Crystal; Space group; System; Method; Defect formation enthalpy ΔHf [eV]
InGaP2; R-3m; neutral P vacancy defect (next to 1 P), 32-atom supercell, referenced to the pure elements; HSE; 1.69